Formula & Space group & System & Method & Remark & Result \\
\hline
Ga6Se5S & - & bismuth-on-selenium substitution (Bi_Se) (site 4 of 5) in a sheet, 1/15 substitution & DFT (LDA) & doubtful & E_vac − EF 5.80 eV \\
orthorhombic zinc germanium dinitride & - & silicon-on-nitrogen substitution (Si_N) (site 1 of 2), 1/16 substitution & DFT-PBEsol & - & calculated occupied-unoccupied gap 0.289 eV \\
MgTi2Nb & P4/mmm & (110) surface, 4.7 Å film & r2SCAN+SOC & - & E_vac − EF 3.91 eV \\
Ag2CuAl & #99 & zinc-on-aluminum substitution (Zn_Al), 1/8 substitution & DFT-PBEsol & - & substitution energy E_sub 0.27 eV \\